DFT results

Task: estimate the HSE06 ΔSCF on r2SCAN+rVV10 geometries result for a surface Hf atom (bonded to 4 O and 2 F, and to O of the adsorbate; 1.0 Å below the adsorbate-free surface's top heavy atom) beside intact adsorbed HCOOH on fluorinated m-HfO2(001) with 7.6 bridging F/nm² (adsorbed at a surface density of 0.95 × 10¹⁴ per cm²) (remark: its lab check passed, but had no case like this; one of several forms of this termination; the surface is metastable, as it has a lower form; its calibration, in a metal, may not carry over; less sure for a transition metal in a compound).
Answer: E_B(Hf 4f7/2) (adsorbate-free surface E_vac = 0, calibrated to one experimental line) 22.95 eV